Computed values

Q: What does r2SCAN give for a substitutional Se impurity at the As site (site 1 of 4) in ordered Ga0.75Al0.25As (space group Cm, no. 8) (dopant: Se, 6.25%)?
A: The a is 14.89 Å, the lattice parameter b is 4.017 Å, the c-axis lattice parameter is 6.968 Å, the mean dopant-site bond length (CN = 4) is 2.563 Å and the volume change per atom is 0.943 %.